Computed values

Si3Ge (P-4m2) with Al on 3.12% of the Ge sites (3.8×10²⁰ cm⁻³), ordered alloy, periodic array of neutral dopants, at the undoped r2SCAN lattice, no spin-orbit coupling by r2SCAN (remark: not checked against measurements) → computed host bandgap before doping 0.553 eV
tetragonal SnO$_{2}$ (P42/mnm) with 6.25% of the Sn atoms replaced by Ta (1.7×10²¹ cm⁻³), periodic array of neutral dopants, at the undoped r2SCAN lattice, no spin-orbit coupling by HSE06 on r²SCAN geometries (remark: not checked against measurements) → computed host bandgap before doping 2.827 eV